* orthorhombic La4310 [Cmce]: DFT-r2SCAN (remark: the magnetic order is undecided) largest atomic magnetic moment 1.30 Bohr magnetons, saturation magnetization 0.23 T, absolute spin polarisation at the Fermi level 100 %, magnetic energy difference ΔE = E_other − EFM (lowest-energy other order) 0.0 meV per magnetic atom